DFT results

crystal	space group	system	functional	remark	result
trigonal Al6N5P	P3m1	neutral hydrogen in an interstitial position (H(i)), 36-atom supercell, referenced to the pure elements	PET-OMat-S (machine-learned potential)	-	defect formation energy 1.06 eV
NbC	-	slab model of the (001) surface, approximately 11 Å thick, with Hf on the outermost Nb sites	PBE	doubtful	work function 3.22 eV
HfZr2Se6	R-3	sheet, 1 layer	PBE0@PBE	-	CBM depth below vacuum 4.37 eV
InGaO3	R3c	neutral Ga vacancy, 40-atom cell, from the pure elements	PET-OMat-S+D3(BJ) (machine-learned potential)	-	defect formation energy 8.87 eV
tetragonal Pb2ZrTiO6	I4mm	-	r2SCAN	-	maximum phonon frequency at Γ (simulation cell) 809.2 cm^-1
beta-CuGaO2	-	neutral vacancy on the oxygen sublattice (V(O)) (site 1 of 2), 32-atom supercell, referenced to the pure elements	r2SCAN	doubtful: it includes the strain energy of another functional's geometry	defect formation energy 2.91 eV
face-centered cubic Ag	-	substitutional cobalt (Co(Ag)), site fraction 1/27	PBE	-	substitution energy E_sub 1.34 eV
cubic NiCu2	Fm-3m	manganese on the nickel site (Mn(Ni)), site fraction 1/8	AM05	doubtful: the moment doesn't fit the electron count, so bands are partly filled on this k-mesh	total spin magnetic moment of the cell 3.763 μ_B; maximum atom-resolved spin moment 3.473 μ_B